First-principles data

- zinc-blende GaAs in No. 216, P substituting for Ga, q = +2: DFT (r2SCAN) (remark: such values missed their lab check; one k-point can split like atoms by about 0.3 eV) initial-state As 3d binding-energy shift from the perfect crystal (mean over 4 atoms 2.4 Å from the defect's centre) 1.25 eV